Computed values

| Crystal | Space group | System | Theory | Average volume per atom [Å³ per atom] |
|---|---|---|---|---|
| FePtNi | P3m1 | -2% biaxial strain in the (0001) plane | PET-OMat-S (machine-learned potential) | 12.7 |